Computed values

Task: estimate the PBEsol+SOC result for ZrHf2C2 (R-3m).
Answer: TCR at 300 K 0.43 % per K, electrical resistivity at 77 K 2.6 μΩ cm, 8 nm wire resistivity at 300 K along the best of three axes 34 μΩ cm, current-weighted electron mean free path at 300 K 9.9 nm, Drude relaxation time at 300 K 21 fs and Wiedemann–Franz estimate of κe at T = 300 K 35 W/mK

Q: What does r²SCAN give for PdCaAsO6 (P312)?
A: The Ca RMS displacement per axis at 0 K is 0.049 Å, the Pd RMS displacement per axis at 0 K is 0.031 Å, the As RMS displacement per axis at 0 K is 0.036 Å and the O RMS displacement per axis at 0 K is 0.055 Å.

Task: estimate the r²SCAN result for CuYSrSe2S (Cmcm).
Answer: formation energy per atom -1.86 eV per atom

Q: What does HSE06+SOC give for Bi3SbTe6 (R-3m)?
A: The intrinsic σ/τ at 300 K is 0.30 ×10¹⁸ per Ω m s, the intrinsic σ/τ at 600 K is 2.5 ×10¹⁸ per Ω m s and the intrinsic σ/τ at 900 K is 6.0 ×10¹⁸ per Ω m s.

Task: estimate the r²SCAN+rVV10 result for ZrCa6Se8 (Fm-3m).
Answer: average Ca vibrational frequency ωav 180 cm-1, average Zr vibrational frequency ωav 146 cm-1 and average Se vibrational frequency ωav 135 cm-1

Task: estimate the r²SCAN result for Y5Ge4 (Cmce).
Answer: average Y vibrational frequency ωav 133 cm-1 and average Ge vibrational frequency ωav 141 cm-1

Task: estimate the r²SCAN result for Tl2KRbO2 (Cm) (remark: without LO-TO splitting).
Answer: highest Γ-point phonon frequency 371 cm-1

Q: What does r²SCAN give for MgTiRhGa (F-43m)?
A: The energy above the ground-state hull is 65 meV per atom, the cohesive energy (E_coh) is 4.23 eV per atom and the density is 6.82 g/cm³.

Q: What does r²SCAN give for calcium nitride (Ca3N2) (R-3c)?
A: The phonon free energy at 50 K is 50 meV per atom, the phonon free energy at 100 K is 48 meV per atom, the phonon free energy at 200 K is 38 meV per atom, the phonon free energy at 298 K is 19 meV per atom, the phonon free energy at 600 K is -80 meV per atom and the phonon free energy at 1000 K is -269 meV per atom.

Q: What does r²SCAN give for MgCu2SiSe2S2 (Fmm2) (temperature: 600 K)?
A: The κ_lat (a axis) is 2.8 W/mK, the lattice thermal conductivity along the b axis is 2.5 W/mK and the κ_lat (c axis) is 2.1 W/mK.

Task: estimate the r²SCAN result for Mg4BaSi3 (P4/mmm).
Answer: Ba RMS displacement per axis at 0 K 0.039 Å, Mg RMS displacement per axis at 0 K 0.059 Å and Si RMS displacement per axis at 0 K 0.053 Å

Q: What does r²SCAN+rVV10 and r²SCAN give for Bi2ZnCa2 (Cmc21)?
A: The 44 component of the elastic stiffness tensor in Voigt notation is 14.6 GPa, the 55 component of the elastic stiffness tensor in Voigt notation is 30.3 GPa and the 66 component of the elastic stiffness tensor in Voigt notation is 37.3 GPa.

Q: What does r²SCAN+U give for cobalt(II) orthosilicate (Co2SiO4) (Fd-3m)?
A: The mean onsite force constant of the cobalt atoms is 190 N/m, the mean onsite force constant of the silicon atoms is 626 N/m and the mean onsite force constant of the oxygen atoms is 267 N/m.

Task: estimate the r²SCAN result for AlBiSr2S5 (Cmc21).
Answer: max. polar LO freq. 500 cm-1

Q: What does r²SCAN+SOC give for electrons in KMgCl3 (P4/mbm)?
A: The Seebeck coefficient α for a doping density of 1e+18/cm³ at 300 K is -381 μV/K, the Seebeck coefficient α for a doping density of 1e+19/cm³ at 300 K is -193 μV/K and the Seebeck coefficient α for a doping density of 1e+20/cm³ at 300 K is -59 μV/K.

Q: What does r²SCAN+U give for Mo2Ca3O7 (Cc)?
A: The a-axis CTE at 300 K is 11.9 ×10⁻⁶ K⁻¹, the thermal expansion coefficient along the b axis at 300 K is 13.8 ×10⁻⁶ K⁻¹ and the αc(300 K) is -2.9 ×10⁻⁶ K⁻¹.

Q: What does r²SCAN give for CdRh2O4 (Fd-3m)?
A: The Cd RMS displacement per axis at 298 K is 0.080 Å, the Rh RMS displacement per axis at 298 K is 0.059 Å and the O RMS displacement per axis at 298 K is 0.074 Å.

Q: What does HSE06+SOC give for electrons in BeCd4Te5 (I-4)?
A: The highest power factor normalised by the relaxation time at 300 K is 1.4 ×10¹⁰ W/(m K² s), the highest power factor normalised by the relaxation time at 600 K is 3.7 ×10¹⁰ W/(m K² s) and the highest power factor normalised by the relaxation time at 900 K is 7.1 ×10¹⁰ W/(m K² s).

Task: estimate the HSE result for PtCeBa2O6 (Fm-3m).
Answer: ion-clamped dielectric constant 5.39, refr. index 2.32, optical anisotropy Δn 0.000, reflectance R (hν < Eg) 0.158 and electronic polarizability 21.3 Å³ per formula unit

Q: What does r²SCAN give for the Sn 3d core level of epsilon-Cu3Sn (Pmmn) (reference: white tin, in space group 141)?
A: The core-level binding energy referenced to the Fermi level is 485.10 eV, the XPS binding energy shift is 0.20 eV, the core-level shift in the initial-state approximation is 0.08 eV and the final-state part of the XPS binding energy shift is 0.13 eV.

Q: What does HSE06+SOC give for electrons in CsGa3 (I-4m2)?
A: The highest power factor normalised by the relaxation time at 300 K is 10 ×10¹⁰ W/(m K² s), the highest power factor normalised by the relaxation time at 600 K is 26 ×10¹⁰ W/(m K² s) and the highest power factor normalised by the relaxation time at 900 K is 49 ×10¹⁰ W/(m K² s).

Q: What does r²SCAN+U and PBEsol+U give for FeLa2BaS5 (I4/mcm)?
A: The max. polar LO freq. is 369 cm-1.

Q: What does r²SCAN and r²SCAN+rVV10 give for Cu2WSe4 (I-42m)?
A: The ion-clamped dielectric constant is 7.29, the ionic contribution to the dielectric constant is 0.33, the refr. index is 2.70, the optical anisotropy Δn is 0.373, the reflectance R (hν < Eg) is 0.211 and the electronic polarizability is 26.6 Å³ per formula unit.

Q: What does r²SCAN give for Ca4SiP4 (P42/nmc) (temperature: 600 K)?
A: The frequency below which phonons contribute 50% of κL is 60 cm-1 and the frequency below which phonons contribute 90% of κL is 157 cm-1.

Task: estimate the r²SCAN result for Ba3SrRhO6 (R-3c) (remark: without LO-TO splitting).
Answer: highest Γ-point phonon frequency 531 cm-1

Task: estimate the r²SCAN result for AIS (AgInS2) (R-3m) (temperature: 300 K).
Answer: a-axis κph within one 100 nm crystallite 2.8 W/mK, lattice thermal conductivity along the b axis within a single 100 nm grain 2.8 W/mK and single-grain lattice thermal conductivity κl (c axis, 100 nm grain) 3.7 W/mK

Task: estimate the r²SCAN result for Ag2PdS2O8 (P-1).
Answer: frequency of the most intense IR-active phonon 908 cm-1, maximum IR mode intensity 2481 km/mol, sum of IR intensities 7396 km/mol and max. polar LO freq. 1237 cm-1

Q: What does r²SCAN give for La2GeO7C (P-1) (remark: without LO-TO splitting)?
A: The highest Γ-point phonon frequency is 1462 cm-1.

Task: estimate the r²SCAN+SOC result for electrons in Ga2CuAsSe2 (I-4m2) (remark: The undoped crystal's own electrons and holes change the coefficient by 10 μV/K or more up to 10¹⁸ per cm³ at 600 K and up to 10¹⁹ at 900 K, and the second set's often at heavier doping and lower temperature too. Those values hang on the gap, and on giving electrons and holes the same relaxation time. r2SCAN usually makes a gap too narrow. HSE06 gives these bands a gap of 0.82 eV).
Answer: Seebeck coefficient α for a doping density of 1e+18/cm³ at 900 K -97 μV/K, Seebeck coefficient α for a doping density of 1e+19/cm³ at 900 K -127 μV/K and Seebeck coefficient α for a doping density of 1e+20/cm³ at 900 K -123 μV/K

Q: What does r²SCAN give for ordered Mg0.75Hg0.25S (Pmn21)?
A: The max. polar LO freq. is 413 cm-1.

Q: What does r²SCAN give for Na2GdCl5 (Pnma)?
A: The μ_Gd is 6.96 Bohr magnetons.

Task: estimate the r²SCAN and HSE06 result for IrPtBaO6 (P312).
Answer: low-frequency dielectric constant 13.4